Simulation summary

Q: What does HSE06 (relaxed in HSE06) give for an O vacancy holding one H in amorphous In-Si oxide (In:Si = 5:1) (mean over sites) (remark: a learned potential made the glass; not checked against measurements)?
A: The reaction energy per H atom for vacancy filling by H2 gas (negative if favourable), vacancy charge 0 empty and +1 filled, EF at the conduction band minimum is -0.61 eV and the reaction energy per H atom for vacancy filling by H2 gas (negative if favourable), vacancy charge +2 empty and +1 filled, EF at the conduction band minimum is -0.14 eV.

Task: estimate the HISS result for an O vacancy holding one H in amorphous In-Si oxide (In:Si = 14:1) (mean over sites) (remark: a learned potential made the glass; not checked against measurements).
Answer: reaction energy per H atom for vacancy filling by H2 gas (negative if favourable), vacancy charge +2 empty and +1 filled, EF at the conduction band minimum -0.34 eV